DFT results

At the HISS level, a C dangling bond (backed by three Si, a C adatom over a second-layer C) near the interface of nitrided SiO2 on the polar faces of 4H-SiC (0.5 Å into the amorphous SiO2 from interface 1, the Si face, (0001), of 4H-SiC against nitrided SiO2, total charge +1, reaction: C-H + H in a bond of the channel → bare C + H2) (remark: one path at one site in one model; the bonds that change differ from those named; an end point may not be fully relaxed; the same calculation in HSE06 missed its lab check) shows an energy of the initial state relative to the neutral dangling bond alone, H2 in the gas and a hole at the valence edge of 4H-SiC of -2.82 eV.